| compound | symmetry | functional | average volume per atom [Å3/atom] |
|---|---|---|---|
| MgIn2Te4 | P-42m, tetragonal | hybrid DFT (HSE06) | 36.0 |